First-principles data

With r²SCAN+rVV10, against HSE06's band edges, we obtain for the Cu_Zn defect in ordered ZnTe0.75Se0.25 (P-43m, no. 215) a defect's acceptor level, above the valence-band top of 0.63 eV, a defect's deepest level, from the nearer band edge of 0.63 eV, a peak of the defect's emission of 1.30 eV and a defect's classical barrier to capture of 2.64 eV.
With r²SCAN, against HSE06's band edges, we obtain for the Ca_Ti defect in beta-bismuth tetratitanate a defect's acceptor level, above the valence-band top of 0.91 eV and a defect's deepest level, from the nearer band edge of 0.91 eV.
With r²SCAN+rVV10, against HSE06's band edges, we obtain for the Bi_Ge defect in Ge1 Pd1 S3 (C2/m, no. 12) a defect's acceptor level, above the valence-band top of 1.49 eV and a defect's deepest level, from the nearer band edge of 0.74 eV.
With r²SCAN, against HSE06's band edges, we obtain for the Mn_Si defect in triboron silicide (SiB3) (Imma, no. 74) a defect's acceptor level, above the valence-band top of 1.55 eV and a defect's deepest level, from the nearer band edge of 0.63 eV.
Calculations on the Cu_Zn defect in Cu2 S1 Si1 Te3 Zn1 (Cm, no. 8) with a hydrogen-like model (on r²SCAN's band mass) (remark: a hydrogen-like estimate) yield a defect's acceptor level, above the valence-band top of 0.03 eV and a defect's deepest level, from the nearer band edge of 0.03 eV.
With a hydrogen-like model (on r²SCAN+rVV10's band mass), we obtain for Zn on Ga's site in luzonite-type In3GaAs4 (P-43m) (remark: a hydrogen-like estimate) a defect's acceptor level, above the valence-band top of 0.03 eV and a defect's deepest level, from the nearer band edge of 0.03 eV.
Calculations on the Mg_Bi defect in bismuth oxytelluride (Bi2O2Te) (I4/mmm, no. 139) with a hydrogen-like model (on r²SCAN's band mass) (remark: a hydrogen-like estimate) yield a defect's acceptor level, above the valence-band top of 0.00 eV and a defect's deepest level, from the nearer band edge of 0.00 eV.
With a hydrogen-like model (on r²SCAN's band mass), we obtain for the Al_Si defect in 3C-carborundum (remark: a hydrogen-like estimate) a defect's acceptor level, above the valence-band top of 0.18 eV and a defect's deepest level, from the nearer band edge of 0.18 eV.
Calculations on the Bi_Th defect in K2 Mo6 O24 Sr1 Th2 (P-1, no. 2) with r²SCAN, against HSE06's band edges yield a defect's acceptor level, above the valence-band top of 1.10 eV and a defect's deepest level, from the nearer band edge of 1.10 eV.
With a hydrogen-like model (on r²SCAN's band mass), we obtain for the Li_Zn defect in As4 Be1 Si2 Zn1 (I-4, no. 82) (remark: a hydrogen-like estimate) a defect's acceptor level, above the valence-band top of 0.05 eV and a defect's deepest level, from the nearer band edge of 0.05 eV.
Calculations on interstitial F in AgCu3In4Te8 (P1) with a hydrogen-like model (on r²SCAN+rVV10's band mass) (remark: a hydrogen-like estimate) yield a defect's acceptor level, above the valence-band top of 0.04 eV and a defect's deepest level, from the nearer band edge of 0.04 eV.
Calculations on interstitial Br in Ag6SiO4(SO4) (I41/amd) with r²SCAN, against HSE06's band edges yield a defect's acceptor level, above the valence-band top of 0.74 eV and a defect's deepest level, from the nearer band edge of 0.16 eV.